DFT results

Q: What does HSE06 give for CdCoO2 [No. 123]?
A: The net magnetic moment μ is 0.75 Bohr magnetons per atom.

Task: estimate the HISS result for V3PO7 [R3m].
Answer: net magnetic moment μ 0.55 Bohr magnetons per atom